First-principles data

formula	space group	system	theory	remark	result
rutile TiO2	P4_2/mnm	Mn_i defect	G0W0 from r2SCAN + r2SCAN relaxation energies	a lower state may be missing; less sure for a partly filled d or f shell; a charge may not be stable; an unsure finite-size correction; the host's gap is unsure; a doubtful quasiparticle; not converged with the cell's size; not checked against measurements	trap level Et − Ev (6+/7+) -0.16 eV
bare W(110)	-	surface W atom (bonded to 10 W, and to S of the adsorbate; level with the adsorbate-free surface's top heavy atom; one of 3 alike) beside reacted H2S (split into S (on W) and 2 × H (on W)), coverage 0.88 per nm²	r2SCAN on r2SCAN+rVV10 geometries	other products may be lower	W Bader charge (ground state) 0.18 e; q_Bader(W) with the core hole (hole charge included) -0.40 e; CLS_max − CLS_min for W 4f7/2 over like atoms (initial state) 0.09 eV
amorphous SiO2 surface with an OH density of 4.1 nm⁻²	-	reaction [C2H3O2]* + HfCp(NMe2)3 → NMe2* + [C2H3O2]Hf(C5H5)(NMe2)2 (HfCp(NMe2)3 = (cyclopentadienyl)tris(dimethylamido)hafnium) at a full inhibitor layer of acetic acid (bound by AcOH + OH* → C2H3O2* + H2O; 3.4 per nm²), cell footprint 1.45 nm²	r2SCAN+rVV10	not checked against measurements; an unconfirmed saddle; one patch of a glass that a learned potential made; the slab has a lower form	apparent activation energy relative to the separated reactants 0.13 eV; surface reaction barrier starting from the adsorbed state 0.92 eV
reaction Ni(CH2CHCH2)(Cp)* → Ni(CH2CHCH2)* + (Cp)* on Al/Ni-terminated NiAl(110) precovered with 12.8 Al per nm²	-	0.94 nm² of surface per periodic cell	harmonic transition-state theory on r2SCAN+rVV10//rev-vdW-DF2	the same calculation in rev-vdW-DF2 missed its lab check on clean surfaces' barriers; the surface itself rearranges; DFT didn't follow the whole path	lg(k_rev/s⁻¹) at 300 °C, site-normalised, unit coverages -12.3
gas-phase ion-pair formation e⁻ + InH2Ph → InHPh⁺ + H⁻ + e⁻	-	-	r2SCAN-D4//ωB97X-D3(BJ)	not checked against measurements	thermochemical onset at 0 K 8.44 eV
bare Ru(0001)	-	(cyclopentadienyl)trimethoxohafnium adsorbed on a full inhibitor layer of aniline (bound by aniline → C6H6N* + ½ H2; 1.9 per nm²), less one molecule per cell,, 1.57 nm² cell	rev-vdW-DF2//r2SCAN+rVV10	not checked against measurements	adsorption energy for molecular (undissociated) adsorption, negative if favourable -1.37 eV
Al(CH3)F(a) → Al(CH3)(a) + F(a) on RhAl(110)-Al/Rh	-	-	rev-vdW-DF2	-	breaking Al-F bond distance at the TS 2.57 Å; magnitude of the imaginary frequency at the transition state in the rigid-slab approximation 135 1/cm; net atomic Bader charges summed over the adsorbate in the transition state 0.18 e; ZPE correction to the forward barrier -0.02 eV
Si(100)-p(2×2) (clean, buckled dimers)	-	C atom (in C6H15O3Si; bonded to 2 H, O and C; one of 2 alike) of reacted Si(OEt)4 (split into C6H15O3Si (on Si) and C2H5O (on Si)), at a coverage of 0.85/nm²	r2SCAN+rVV10	other products may be lower	C–H bond length 1.09 Å; C–O bond length 1.44 Å; carbon–carbon bond length 1.51 Å; vertical distance above the highest heavy atom of the adsorbate-free surface 5.0 Å
amorphous Ga-Zn oxide (Ga:Zn = 1:1)	-	O atom (bonded to 4 Zn; 2.92 Å from the defect) at an O vacancy holding one H (charge +1; as H on metal; the missing O was bonded to 2 Ga and 2 Zn; nearest metals Zn at 1.6 Å, Zn at 1.9 Å, Ga at 3.1 Å, Zn at 3.1 Å and Ga at 3.2 Å)	r2SCAN meta-GGA	not checked against measurements; a learned potential made the glass; includes a lasting rearrangement of the glass; without the cell's charged background, about 0.2 eV higher per unit of positive charge; with the core hole its sign may differ	initial-state chemical shift of the O 1s binding energy from its mean in the defect-free film 0.06 eV; defect-induced initial-state shift in the O 1s binding energy of the same atom -0.05 eV
amorphous InGaZnO4 with a low mass density of 5.53 g cm⁻³	-	O atom (bonded to 1 In, 1 Ga and 1 Zn; 2.71 Å from the defect) at an O vacancy (charge 0; the missing O was bonded to 3 In and 1 Ga; nearest metals In at 1.7 Å, Ga at 1.8 Å, In at 2.4 Å, In at 2.6 Å and Zn at 3.3 Å)	HSE06 on r2SCAN geometries	such values missed their lab check; a learned potential made the glass	NQCC C_Q for ¹⁷O 5.14 MHz
charge-compensated La/Ti co-doped polar orthorhombic HfO2 (Pca2_1) with La on 12.5% and Ti on 6.25% of cation sites and vacancies on 3.12% of O sites	-	fully relaxed, single Hf26La4Ti2O62 SQS	r2SCAN+rVV10	the polar phase is strongly distorted	average effective coordination number of La 6.6; average bond length of La 2.411 Å; average effective coordination number of Hf 6.3; average bond length of Hf 2.118 Å; average effective coordination number of Ti 5.4; average bond length of Ti 1.961 Å
BH3 adsorbed on Mo(321)	-	-	RPBE//rev-vdW-DF2	the same calculation in rev-vdW-DF2 missed its lab check on binding energies	harmonic ΔG_ads at 200 °C, 10 Pa -1.15 eV; harmonic ΔG_ads at 300 °C, 10 Pa -0.91 eV; harmonic ΔG_ads at 400 °C, 10 Pa -0.66 eV
transfer of one N(CH3)2 ligand from adsorbed Hf(N(CH3)2)2 to the Hf/N-terminated HfN(100) surface to leave adsorbed Hf(N(CH3)2)	-	-	harmonic transition-state theory on RPBE//rev-vdW-DF2	the program warned about an electronic state	log10(kf/s⁻¹) at 200 °C -2.8; log10(kf/s⁻¹) at 300 °C -0.1; log10(kf/s⁻¹) at 400 °C 1.9; lg(k_rev/s⁻¹) at 300 °C, site-normalised, unit coverages 6.5
unsupported 16-cation-layer HfO2 (011) slab cleaved from the monoclinic P21/c phase	-	adsorbate-free	r2SCAN+rVV10	this method missed its lab check	percent change in the distance between cation planes 7 and 8 with respect to the bulk (counting inward from each surface and averaging the two) -0.1 %; percent change in the distance between cation planes 8 and 9 with respect to the bulk (counting inward from each surface and averaging the two) 0.0 %
amorphous WO3 with 4.1 OH per nm² (a model of tungsten's native oxide)	-	reaction hexyne → C6H9* + H* (by C-H scission; hexyne = 3-hexyne), 1.46 nm² cell, gas at 10 Pa	transition-state theory on HSE06-D3(BJ)//r2SCAN+rVV10	r2SCAN+rVV10 missed its lab check on sticking probabilities; a lower path may exist; a spin crossing wasn't calculated; its electronic state is in doubt; one patch of a glass that a learned potential made; with estimated vibrations	common logarithm of the forward reaction rate coefficient (per second, from the adsorbed state) at 250 °C -5.4
a-Si3N4	-	reaction Si-N + HF → Si-F + H-N of one molecule with one Si-N bond, one bond chosen as representative, 1.74 Å long, coordination 4 N at the attacked Si and 3 Si at the leaving N, angles to the bond at that N 109° and 130°	PBE0-D3(BJ) on r2SCAN+rVV10 geometries	a learned potential made the glass	calculated zone-center band gap of the bare supercell before adding the molecule 4.89 eV
OH⁻ formation from MoO(OH)2 by gas-phase DEA with loss of neutral MoO(OH)	-	-	PBE0-D3(BJ)//ωB97X-D3(BJ)	not checked against measurements; a ground state's spin is unsure	thermochemical onset at 0 K 2.70 eV
wurtzite-structure GaN containing 8.33 at.% lithium and 8.33 at.% tantalum relative to total cations	-	fully relaxed, single Ga40Li4Ta4N48 SQS	r2SCAN+rVV10	-	calculated density 6.292 g/cm3; effective polar phonon frequency normal to the c axis 520 1/cm; effective polar phonon frequency along c 417 1/cm
rutile TiO2 with 1 Al for Ti and 1 Cl for O in 16 formula units	-	lowest arrangement found, stress-free, space group Cm, the ideal rutile cell's axes a ≤ b	DFT (PBEsol)	the same calculation in r2SCAN+rVV10 missed its lab check; the rutile cell can't hold a distortion that may lower it; the cell is polar, so this may be a frozen ferroelectric's response; undoped rutile TiO2 comes out much too soft	soft-mode frequency along the a axis 68 1/cm; b-axis soft-mode frequency 68 1/cm; soft-mode frequency (E ∥ c) 44 1/cm; soft-mode fraction of the ionic dielectric tensor component ε_ion,aa 0.29; relative weight of the soft mode in the phonon part of the permittivity (E ∥ b) 0.29; ratio of the soft-mode dielectric strength to the ionic permittivity along c 0.69
inward diffusion of C at the Al/Co-terminated CoAl(110) surface	-	1.5 C atoms/nm², from its most stable site on the surface to that up to 2.15 Å deep	rev-vdW-DF2 + harmonic transition-state theory	not checked against measurements	log₁₀(k/s⁻¹) at 200 °C -0.2; log₁₀(k/s⁻¹) at 300 °C 2.1; log₁₀(k/s⁻¹) at 400 °C 3.8
the gas-phase dissociative ionization e⁻ + WCl6 → WCl5 + Cl⁺ + 2 e⁻	-	-	B2GP-PLYP-D3(BJ)//ωB97X-D3(BJ)	not checked against measurements	thermochemical onset at 0 K 15.20 eV
gas-phase reaction SnEt4 + HF → SnEt3F + C2H6	-	-	ωB97M(2)//PBE0-D3(BJ)	not checked against measurements	reaction enthalpy ΔHr at T = 298 K -103.6 kJ/mol
the gas-phase dissociation CF3CH2CHF2⁺ → CF3CH2CHF⁺ + F	-	parent molecule: 1,1,1,3,3-pentafluoropropane	ωB97M-V//ωB97X-D3(BJ)	not checked against measurements; the ion is at best metastable	dissociation energy (T = 0 K) 1.52 eV
polar orthorhombic (Pca21) ZrO2 with La on 6.25% of the cation sites and Ta on 6.25% of the cation sites	-	(001) film, +2% biaxial strain, Zr28La2Ta2O64 SQS cell, single domain, axis 1 = long axis, axis 3 ∥ P (fluorite reference)	DFT (PBEsol)	not checked against measurements	C11 197 GPa; C22 327 GPa; C33 315 GPa; C23 104 GPa; C13 60 GPa; C12 59 GPa
tetragonal Al3Ti	I4/mmm	La_Ti defect, chemical potentials bounded by the elemental phases or spontaneous vacancy formation, competing compounds not considered	PBEsol on r2SCAN geometries	not checked against measurements	heat of solution of bulk lanthanum at the Ti-rich limit 2.47 eV; heat of solution of bulk lanthanum at the Al-rich limit 0.85 eV
an isolated pair of neutral Ne and Hf atoms	-	lowest electronic state found, spin-unrestricted	scalar-relativistic r2SCAN	spin-contaminated, so the true ground state's may differ	net unpaired electron count at an internuclear distance of 1.5 Å 0.00; net unpaired electron count at an internuclear distance of 1.6 Å 0.00
bilayer of a-HfO2 on top of a-SiO2	-	O atom (bonded to 1 Si at 1.63 Å and 2 Hf at 2.13 to 2.20 Å; 4.6 Å from the defect's centre; 1.0 Å into the amorphous HfO2 from the interface) at an O vacancy (charge -1; spin moment 1 μB; 3.1 Å into the amorphous SiO2 from the interface) in a stack	PBEsol ΔSCF on HSE06 geometries	atoms' shifts narrowly missed their lab check; one small model of the interface; the mean of any spin-split line	oxygen 1s binding energy minus its average over the interior of the amorphous HfO2 lacking the defect 0.55 eV
interstitial H at the interface between SiO2 and Si0.75Ge0.25(110) strained to the Si lattice	-	5.2 Å from interface 2 in a-SiO2, bonded to 1 O for q = +1 and to 1 Si for q = -1	r2SCAN meta-GGA	one site in one model; one charge is only metastable; its depth differs with its charge; the same calculation in HSE06 missed its lab check	thermodynamic charge-state transition energy (+1/0) from the valence band top of Si0.75Ge0.25 1.32 eV; thermodynamic charge-state transition energy (+1/-1) from the valence band top of Si0.75Ge0.25 0.70 eV
SiH3OC(CF3)(CHC(CF3)(O)) on Ir(211)	-	-	rev-vdW-DF2	some starts fell apart, so it may be short-lived	adsorption-induced change in zero-point energy -0.02 eV; net atoms-in-molecules (AIM) charge of the adsorbate -0.61 e; Δφ on adsorption at 1.82 nm² per adsorbate 0.03 eV; ω_max of the adsorbate (harmonic) 3066 1/cm
P21/c HfO2 with 3.12% of the cations replaced by Ba, charge-balanced by O vacancies at 1.56% site concentration	-	in-plane cell vectors of the polar phase's (001) plane scaled by -2% biaxial strain, own orientation of lowest energy, one special quasi-random Hf31BaO63 cell	r2SCAN meta-GGA	not checked against measurements	shortest lattice parameter of the pseudocubic cell 4.932 Å; intermediate-length cell edge in the pseudocubic setting 5.164 Å; longest cell edge in the pseudocubic setting 5.370 Å
Cu(111) (clean surface)	-	reaction Ru(tmm)(CO)3 → Ru(tmm)(CO)2* + CO* (Ru(tmm)(CO)3 = tricarbonyl(trimethylenemethane)ruthenium) at a full inhibitor layer of benzotriazole (bound by benzotriazole → C6H4N3* + ½ H2; 4.7 per nm²), less one molecule per cell,, A = 1.48 nm², P = 10 Pa	transition-state theory on rev-vdW-DF2//r2SCAN+rVV10	not checked against measurements; the inhibitors move aside, over an unknown barrier; with estimated vibrations	common logarithm of the forward reaction rate coefficient (per second, from the adsorbed state) at 250 °C -9.3
TS2 for cleavage of the Ga–P bond of the GaP model cluster Ga(OH)2(H2O)-PH2 by H3PO4 in water	-	3 further explicit waters, etchant at 1 mol/L, a path on which the metal first binds the new group; at this point: 2 H transfers	B3LYP-D4/C-PCM	-	internuclear distance of the scissile Ga–P bond to the leaving group 2.343 Å; magnitude of the imaginary vibrational frequency 1119 1/cm